Simulation summary

Compound  Symmetry  Case  Functional  Remark  Result
rock salt AlN with Ga on 12.5% of the cation sites and Gd on 12.5% of the cation sites  -  stress-free, one quasi-random Al36Ga6Gd6N48 cell  r2SCAN  not checked against measurements  lattice parameter a 4.233 Å
beta-Ga₂O₃  C2/m, #12  Ca–Zr complex (Ca_Ga–Zr_Ga), most stable geometry for each charge state  HSE06  the supercell may bias an open shell's anisotropy; not checked against measurements  shift of the defect formation energy on -1.5% hydrostatic volume change, q = +1, Fermi level pinned at the valence band maximum 355 meV; shift of the defect formation energy on +1.5% hydrostatic volume change, q = +1, Fermi level pinned at the valence band maximum -368 meV; formation energy at +2% (001) biaxial strain relative to the unstrained crystal, charge state +1, Fermi level at the valence band maximum -617 meV; ΔE^f (q = +1, EF = Ev, σ ∥ [100], ε = -1%) 76 meV; ΔE^f (q = +1, EF = Ev, σ ∥ [100], ε = +1%) -73 meV
wurtzite GaN  P6₃mc, #186  In–Li complex (In_Ga–Li_Ga), charge -2, atom: In with 4 N at 2.06 to 2.14 Å, part of the defect  r2SCAN ΔSCF  such values missed their lab check, which had only other elements  In 3d XPS chemical shift vs. In on the Ga site (q = 0) -0.93 eV; initial-state term of ΔEB(In 3d) (reference: In on the Ga site, defect charge 0) -0.93 eV; final-state contribution to the In 3d core-level shift relative to In on the Ga site in charge state 0 0.00 eV
Nb_6 cluster on the clean TiC(100) surface  -  lowest-energy geometry found, no chemical reaction with the support  PBEsol  the same calculation in r2SCAN+rVV10 missed its lab check; rests on an intact structure that is metastable against reacting with the surface  E_3 + E_3 − EN (adsorbed clusters, N the total number of atoms) 2.00 eV
c-BN  -  interstitial Al atom (Alᵢ), charge state +1  r2SCAN  -  smallest eigenvalue of the on-site force-constant matrix of Al 33.5 eV/Å²; on-site force constant of Al along the intermediate principal axis 36.3 eV/Å²; largest eigenvalue of the on-site force-constant matrix of Al 39.2 eV/Å²
diamond cubic Si  Fd-3m  B on Si's site next to Te on Si's site, charge 0, spin 1/2, about Cs symmetry, nucleus: Si with 4 Si at 2.35 to 2.36 Å, 5.78 Å from the atom with the most spin, mean of 4 alike  HSE06  the cell is far too small for this state; sensitive to the k-mesh  atomic spin population (Voronoi partitioning) 0.005 electrons; s-orbital spin population in the atom's PAW sphere 0.002 electrons; PAW-sphere p spin population of the atom 0.001 electrons
isolated Ir adatom on Mg(0001)  -  -  transition-state theory on RPBE  the same calculation in r2SCAN+rVV10 missed its lab check on barriers; the adatom is metastable, as it's lower once it enters or rearranges the surface; the prefactor is assumed, and may be tenfold off  rate per path of the adatom exchange mechanism with a surface-layer atom at 25 °C 6.3e+10 s⁻¹; rate per path of the adatom exchange mechanism with a surface-layer atom at 100 °C 2e+11 s⁻¹
wurtzite Al₀.₆₇Sc₀.₃₃N co-doped with Mg (8.33% of cation sites) and Si (8.33% of cation sites)  -  0 GPa, one Al₂₄Sc₁₆Si₄Mg₄N₄₈ quasirandom supercell, spatially uniform +P to −P switching through P6_3/mmc  r2SCAN  not checked against measurements  polarisation switching barrier 102.1 meV per formula unit; energy of the switched state relative to the initial state, with the dopant sites unchanged 4.7 meV per formula unit; ½ΔP on switching, c-axis component 111.1 μC/cm²
zinc-blende GaAs  -  Mg–Sn complex (Mg_Ga–Sn_Ga), charge 0, atom: Sn with 4 As at 2.57 to 2.61 Å, part of the defect  r2SCAN ΔSCF  such values missed their lab check, which had only other elements; one k-point can split like atoms by about 0.3 eV  Sn 3d XPS chemical shift vs. Sn on the Ga site (q = +1) -0.26 eV; initial-state term of ΔEB(Sn 3d) (reference: Sn on the Ga site, defect charge +1) -0.26 eV; final-state contribution to the Sn 3d core-level shift relative to Sn on the Ga site in charge state +1 0.00 eV
α-quartz SiO₂  P3₂21, #154  Ga–Zr complex (Ga_Si–Zr_Si), charge 0, spin 1/2, about C1 symmetry, nucleus: O with 1 Ga at 1.93 Å and 1 Zr at 2.05 Å, with the most spin  HSE06  HSE06, which gave the structure, may spread the hole too far  principal component of A(¹⁷O) with the smallest absolute value 76.9 MHz; ¹⁷O A-tensor eigenvalue of intermediate magnitude 78.2 MHz; largest-magnitude principal value of the ¹⁷O hyperfine tensor -277 MHz; A_iso^core(¹⁷O) 101 MHz
Si₄O₅N₂ glass  -  reaction Si-O + HBr → Si-Br + H-O of one molecule with one Si-O bond, a single 1.62 Å bond, picked for its low TS energy, between the attacked Si (bound to 2 O, 2 N) and the leaving O (bound to 2 Si, bond angle 132°)  rev-vdW-DF2 on r2SCAN+rVV10 geometries  the same calculation in r2SCAN+rVV10 missed its lab check on reaction energies; a learned potential made the glass; the attacked bond doesn't fully break  overall reaction energy from the free gas molecule and guest-free glass to the product (negative if downhill) 0.12 eV
diamond(111), with one H on each top C atom  -  recoil ejection of C from the surface, kick along the outward normal to the C atom, which has 4 C-C bonds to the surface and lies 1.59 Å below the highest atom, 0.88 nm² cell at 0 K, one trajectory after a recoil of 25.55 eV  r2SCAN molecular dynamics  -  perpendicular kinetic energy E⊥ of C at 39.54 fs 1.08 eV; perpendicular kinetic energy E⊥ of C at 51.78 fs 1.10 eV; perpendicular kinetic energy E⊥ of C at 63.2 fs 1.02 eV
Ta(N(CH3)2)2 adsorbed on Al-terminated Al3Ta(110) precovered with 17.2 Al per nm²  -  1.4 nm² cell  r2SCAN+rVV10//rev-vdW-DF2  the same calculation in rev-vdW-DF2 missed its lab check on clean surfaces  E_f (vs. Ta(s), CH₄(g), NH₃(g), H₂(g)) 3.40 eV; adsorption energy relative to that on the clean surface (positive = destabilized) 0.26 eV
gallium zinc oxide (amorphous, 2 Ga per 1 Zn)  -  O atom (bonded to 3 Ga; 3.34 Å from the defect) at an O vacancy holding one H (charge -1; as H on metal; the missing O was bonded to 2 Ga and 2 Zn; nearest metals Ga at 1.6 Å, Ga at 2.1 Å, Zn at 2.4 Å, Zn at 3.3 Å and Zn at 3.4 Å)  r2SCAN  such values missed their lab check; a learned potential made the glass; metals trap two of the electrons; includes a lasting rearrangement of the glass  ¹⁷O quadrupolar coupling constant C_Q 4.83 MHz; electric-field-gradient (EFG) asymmetry η 0.28
bilayer of GaSe-type GaInS2 (S-Ga-In-S from the bottom) on ZrS2 in AbC AccA stacking  -  stacking listed bottom to top, anions in uppercase, layers strained to a common in-plane lattice constant  rev-vdW-DF2  not checked against measurements  theoretical E_gap 0.88 eV
BH₃* → BH₂* + H* on Ir(211) already carrying 14.6 × 10¹⁴ F adatoms/cm²  -  cell cross-section 1.09 nm^2  rev-vdW-DF2  the layer has a lower arrangement that the search missed; the barrier may be far too high, as the path may not begin at the reactant's lowest pose; the saddle has no imaginary mode on a rigid slab; the layer rearranges into a higher form than its reference, and a lower one may exist; the saddle is mainly another motion than the bond's breaking  length of the breaking B-H bond in the transition state 1.39 Å; q_Bader(ads) at the TS 0.39 e; zero-point energy correction to the forward activation energy -0.02 eV
TaSi2  P6222  free-standing 1.07 nm diameter [2-1-10] nanowire, 30 atoms per repeat, as Ta10Si20, 300 K, current along the wire  r2SCAN  not checked against measurements; partly reconstructed from the ideal cut; magnetic here, unlike the bulk, perhaps spuriously; functionals differ widely on its moments  conductance in the ballistic limit 2.98 G₀; conductance per unit cross-section in the ballistic limit 0.255 ×10¹⁵ S/m²; ballistic conductance per unit area normalised by its bulk value 0.685; CRTA conductivity divided by the bulk value at identical τ 0.334; majority-spin ballistic conductance fraction G_maj/(G_maj + G_min) 49 %
anatase-type TiO₂ doped with 1 Ti-site Lu and 1 O-site F per 16 formula units  -  most stable configuration found, fully relaxed, Pm symmetry, ideal anatase axes, a ≤ b  PBEsol on r2SCAN+rVV10 geometries  not checked against measurements  average Born effective charge of O along the a axis -3.06 e; average Born dynamical charge of O along b -3.24 e; average c-axis Born charge of oxygen -2.81 e; average Born effective charge of F along the a axis -3.36 e; average Born dynamical charge of F along b -0.85 e; average c-axis Born charge of fluorine -1.05 e
monoclinic ZrO₂  -  Ga–La complex (Ga_Zr–La_Zr), charge -1, spin 1/2, about C1 symmetry, nucleus: Zr with 7 O at 2.07 to 2.22 Å, 2.18 Å from the atom with the most spin  DD-PBE0 on HSE06 geometries  this charge is never the stable one; the isotropic part lacks core polarization  axial hyperfine parameter b of ⁹¹Zr (defined by A∥ = a + 2b) 0.27 MHz
zinc-blende SiGe  -  Ga–P complex (Ga_Si–P_Ge), an ordered alloy, charge 0, C3v symmetry, local vibrational mode: the highest of 4, 2-fold degenerate  RPBE at r2SCAN's lattice  -  vibrational wavenumber in the harmonic approximation using a cell with 64 sites and a single k point 432 cm⁻¹
Ge(001)-2x1:H  -  reaction SiH3CH3(g) + H* → SiH2CH3* + H2(g) (exchange with a surface group; the two bonds swap partners) at a surface Ge atom, periodic surface cell, 2.56 nm²  rev-vdW-DF2//r2SCAN+rVV10  not checked against measurements  adsorption energy before reaction, E(adsorbed) − E(separated) -0.24 eV; energy change on going from the separated reactants to the separated products -0.37 eV; pre-desorption reaction energy, from separated reactants to adsorbed products -0.41 eV; ΔE_des of the gaseous product 0.04 eV
polar orthorhombic ZrO₂ with Sn substituting for 6.25% of the cations  -  Zr₃₀Sn₂O₆₄ SQS (one configuration), (111) film strained biaxially by -2%, collective polarization reversal with role reversal of polar and spacer layers  r2SCAN+rVV10  -  transition-state cell volume normalized per cation site 33.55 Å^3; theoretical E_gap (at the transition state) 4.36 eV
gas-phase reaction RhCl₃ + CH₃CH₂OH → Rh(CH₃CH₂O)Cl₂ + HCl  -  -  ωB97X-D3(BJ)  a ground state's spin is unsure  r(Rh–Cl) of the reacting bond in the first reactant 2.16 Å; Mayer bond order of the reacting Rh-Cl bond in the first reactant 1.09; Hirshfeld charge of Rh in the first reactant 0.47 e
MoP  P6̄m2, #187  vacancy-mediated W diffusion, on the Mo sublattice, in a pair with one Mo vacancy  RPBE on r2SCAN geometries  the same calculation in r2SCAN missed its lab check; a structure wasn't relaxed in its final electronic state  extrinsic diffusion activation energy (fixed vacancy concentration) 4.09 eV
clean Pt(111) surface  -  O atom (bonded to Mo, and to Pt of the surface) of intact adsorbed MoO2Cl2, at a coverage of 0.94/nm²  RPBE ΔSCF on r2SCAN+rVV10 geometries  not checked against measurements; partly dissociated, with a bond stretched by over 18%  O 1s binding energy shift relative to O bonded to Mo in gas-phase MoO₂Cl₂ (work function of the adsorbate-free surface added) -2.89 eV
gas-phase dissociative ionization e⁻ + SnMe3(NiPr2) → SnMe3 + NiPr2⁺ (rearranged) + 2 e⁻  -  -  r2SCAN-D4//ωB97X-D3(BJ)  not checked against measurements  reaction threshold energy from thermochemistry at 0 K 7.08 eV
otherwise clean InAs(001)-β2(2×4)  -  reaction AsH3(g) + Cl* → AsH2* + HCl(g) (exchange with a surface group; the molecule's H atom bonds to the surface group's Cl atom, and the rest of the molecule stays on the surface) at a surface In atom at the trench's edge, a neighbouring As bears H, 2.96 nm² cell  HSE06-D3(BJ)//r2SCAN+rVV10  not checked against measurements; the barrier may be largely the molecule's release from another site  activation energy with respect to the adsorbed reactant 1.53 eV; energy of the transition state above the separated reactants 0.71 eV; barrier for the back reaction of the adsorbed products 0.94 eV
the aqueous cleavage of the Si-N bond of SiF3-NHCH3 (a cluster model of SiCN) by OH⁻  -  3 further explicit waters, etchant at 1 mol/L, associative path  ωB97M-V/C-PCM//B3LYP-D4  this method missed its lab check; in ωB97M-V/SMD it lies below a neighboring minimum, so is no barrier from that side  ΔG(separated reactants → TS2) at 25 °C with 2 H transfers in TS2 7.0 kJ/mol
hydroxylated rutile SnO₂(110) with 4.7 terminal and 4.7 bridging OH per nm²  -  Si atom (in SiH3; bonded to 3 H, and to O of the surface) of the adsorbed product of the step O-H* + SiH3(NiPr2) → O-SiH3* + HNiPr2, at a coverage of 0.78/nm²  r2SCAN+rVV10  the product may have lower forms  shortest Si–H bond 1.48 Å; longest Si-H bond distance 1.50 Å; adsorbate–substrate bond distance d(Si–O) 1.64 Å; height z (z = 0 at the top heavy atom of the adsorbate-free surface) 1.4 Å
the reaction Si3H8* → SiH3SiH2SiH2* + H* on Si-terminated CoSi2(111) precovered with 1.8 PF3 per nm²  -  1.12 nm² cell  harmonic transition-state theory on rev-vdW-DF2  this method missed its lab check on clean surfaces' barriers  log10(kf/s⁻¹) at 200 °C 6.9; log10(kf/s⁻¹) at 300 °C 7.8; log10(kf/s⁻¹) at 400 °C 8.4; log10 of the backward rate constant in site⁻¹ s⁻¹ at 300 °C and unit coverages 1.8; log10(sr) at 300 °C, with sr the reactive sticking coefficient without blocking by the layer -3.6
clean Cu(111) surface  -  band of the antisymmetric deformation of CH3 bonded to N (the lower in wavenumber of 2 such; one mode per cell) at the reacting site after the step SiMe3(NMe2) → SiMe3* + NMe2*, supercell cross-section 0.9 nm²  PBEsol  not checked against measurements; the product may have lower forms  IR intensity per cell with the field normal to the surface 0.0 km/mol
bare NiAl(110)  -  ordered monolayer of the phosphonic acid C18H39O3P (R-PO(OH)2 → RPO3* + H2, R = octadecyl), 4.33 molecules per nm², 1 per cell  optB88-vdW on rev-vdW-DF2 geometries  this kind of calculation missed its lab check; such changes were mostly too negative; noisy by about 0.05 eV  Φ_coated − Φ_uncoated -1.98 eV